Computed values

InGaZnO4 (amorphous, quench rate = 3 K/ps), Zn atom (bonded to 4 O; 3.87 Å from the defect) at an O vacancy (charge 0; the missing O was bonded to 1 Ga and 3 Zn; nearest metals Ga at 1.6 Å, Zn at 1.8 Å, Zn at 1.8 Å, Zn at 3.1 Å and Ga at 3.4 Å) / HSE06 on r2SCAN geometries (remark: such values missed their lab check; a learned potential made the glass) / ⁶⁷Zn quadrupole coupling C_Q (eQV_zz/h): 10.9 MHz